Calculated properties

formula	method	remark	γGB [J/m²]
Σ9 (110)/(-7-78)[1-10] asymmetric tilt grain boundary in bcc W	RPBE	the same calculation in r2SCAN missed its lab check	2.613